a-GaZnO (Ga:Zn = 1:1), O atom (bonded to 2 Ga and 1 Zn; 3.39 Å from the defect) at an O vacancy (charge +2; the missing O was bonded to 2 Ga and 1 Zn; nearest metals Ga at 2.7 Å, Ga at 3.2 Å, Ga at 3.3 Å, Zn at 3.4 Å and Ga at 3.5 Å) by LAK on r2SCAN geometries (remark: such values missed their lab check; a learned potential made the glass; includes a lasting rearrangement of the glass) → ¹⁷O QCC (C_Q) 4.59 MHz
a-InGaO (In:Ga = 2:1), O atom (bonded to 3 In and 1 Ga; 3.48 Å from the defect) at an O vacancy (charge 0; the missing O was bonded to 1 In and 2 Ga; nearest metals Ga at 1.7 Å, Ga at 2.0 Å, In at 2.4 Å, In at 2.9 Å and Ga at 3.7 Å) by LAK on r2SCAN geometries (remark: such values missed their lab check; a learned potential made the glass; it may ionize in a larger cell; the sign means little, as η is near 1) → ¹⁷O QCC (C_Q) -1.49 MHz
amorphous oxide with a metal composition of In:Ga:Zn = 10:1:1, O atom (bonded to 2 In and 1 Ga; 3.57 Å from the defect) at an O vacancy with one H 2.5 Å away (charge -1; as H on metal; the missing O was bonded to 3 In and 1 Ga; the metals nearest to the vacant site are Ga at 1.6 Å, In at 2.1 Å, In at 2.2 Å, In at 2.4 Å and In at 3.6 Å) by r²SCAN (remark: such values missed their lab check; a learned potential made the glass; the structure isn't a minimum in HSE06; metals trap two of the electrons, and in HSE06 such forms are almost never as stable as charge +1) → ¹⁷O QCC (C_Q) -4.97 MHz, ηQ 0.62
amorphous oxide with a metal composition of In:Ga:Zn = 5:1:3, O atom (bonded to 3 In and 1 Zn; 2.51 Å from the defect) at an O vacancy holding one H (charge +1; as H on metal; the missing O was bonded to 3 In and 1 Zn; nearest metals Zn at 1.9 Å, In at 2.1 Å, In at 2.2 Å, In at 2.8 Å and Zn at 3.0 Å) by HSE06 on r2SCAN geometries (remark: such values missed their lab check; a learned potential made the glass) → ¹⁷O QCC (C_Q) -2.67 MHz
amorphous In-Ga-Zn oxide (In:Ga:Zn = 2:1:1), O atom (bonded to 3 In; to 4 In without the defect; 3.22 Å from the defect) at an O vacancy holding two H (charge +2; as one H on metal and a hydroxyl; the missing O was bonded to 1 In, 2 Ga and 1 Zn; nearest metals Ga at 1.7 Å, Zn at 2.0 Å, In at 2.2 Å, Ga at 2.9 Å and In at 3.8 Å) by LAK on r2SCAN geometries (remark: such values missed their lab check; a learned potential made the glass) → ¹⁷O QCC (C_Q) 2.05 MHz
amorphous oxide with a metal composition of In:Ga:Zn = 3:1:1, O atom (bonded to 2 In and 1 Ga; 3.86 Å from the defect) at interstitial H (charge +1; as a hydroxyl; nearest metals In at 2.4 Å, Zn at 2.6 Å, In at 2.6 Å, In at 2.9 Å and Ga at 3.0 Å) by HSE06 on r2SCAN geometries (remark: such values missed their lab check; a learned potential made the glass) → ¹⁷O QCC (C_Q) 4.51 MHz
amorphous oxide with a metal composition of In:Ga:Zn = 1:3:6, O atom (bonded to 1 In and 3 Zn; 3.58 Å from the defect) at an O vacancy holding one H (charge +1; as H on metal; the missing O was bonded to 1 Ga and 3 Zn; nearest metals Ga at 1.7 Å, Zn at 2.0 Å, Zn at 2.1 Å, Zn at 2.6 Å and Zn at 3.4 Å) by HSE06 on r2SCAN geometries (remark: such values missed their lab check; a learned potential made the glass) → ¹⁷O QCC (C_Q) -2.84 MHz
amorphous oxide with a metal composition of In:Ga:Zn = 2:1:3, O atom (bonded to 1 In and 2 Zn at 1.83 to 2.08 Å), quenched sample no. 7, free of defects by HSE06 on r2SCAN geometries (remark: such values missed their lab check; a learned potential made the glass) → ¹⁷O QCC (C_Q) 4.53 MHz
amorphous oxide with a metal composition of In:Ga:Zn = 3:2:1, O atom (bonded to 3 In and 1 Zn; to 3 In and 2 Zn without the defect; 2.22 Å from the defect) at an O vacancy holding one H (charge -1; as H on metal; the missing O was bonded to 2 In, 1 Ga and 1 Zn; nearest metals Ga at 1.9 Å, Zn at 2.1 Å, In at 2.2 Å, In at 2.4 Å and In at 3.6 Å) by LAK on r2SCAN geometries (remark: such values missed their lab check; a learned potential made the glass; it may ionize in a larger cell; metals trap two of the electrons, and in HSE06 such forms are almost never as stable as charge +1) → ¹⁷O QCC (C_Q) -3.07 MHz
amorphous In-Ga oxide (In:Ga = 3:1), O atom (bonded to 2 In and 2 Ga at 1.99 to 2.14 Å), defect-free, quenched sample 8 by HSE06 on r2SCAN geometries (remark: such values missed their lab check; a learned potential made the glass) → ¹⁷O QCC (C_Q) -0.98 MHz
a-GaZnO (Ga:Zn = 5:1), O atom (bonded to 4 Ga; 2.91 Å from the defect) at an O vacancy holding one H (charge +1; as H on metal; the missing O was bonded to 3 Ga; nearest metals Ga at 1.7 Å, Ga at 2.7 Å, Ga at 2.8 Å, Ga at 3.1 Å and Ga at 3.4 Å) by r²SCAN (remark: such values missed their lab check; a learned potential made the glass) → ¹⁷O QCC (C_Q) 3.06 MHz, ηQ 0.58
amorphous In-Ga-Zn oxide (In:Ga:Zn = 1:4:1), O atom (neighbours Ga at 1.88 Å (which has 4 O), Ga at 1.90 Å (4 O), Ga at 1.95 Å (2 O); 3.16 Å from the defect) at an O vacancy holding one H (charge -1; as H on metal; the missing O was bonded to 3 Ga; nearest metals Ga at 1.5 Å, Ga at 2.1 Å, Ga at 2.4 Å, Ga at 3.7 Å and Ga at 3.8 Å) by r²SCAN (remark: such values missed their lab check; a learned potential made the glass; metals trap two of the electrons, and in HSE06 such forms are almost never as stable as charge +1) → ¹⁷O QCC (C_Q) 5.93 MHz, ηQ 0.71